First-principles data

Compound & Symmetry & Case & Theory & Remark & Dissolution energy of K from bulk K (Os-rich) [eV] & Dissolution energy of K from bulk K (Al-rich) [eV] \\
\hline
OsAl & Pm$\bar{3}$m & $\mathrm{K_{Os}}$ defect, rich limits from the elemental reference phases or the onset of spontaneous vacancy formation, neglecting secondary compound phases & r²SCAN & not checked against measurements & 5.50 & 4.62 \\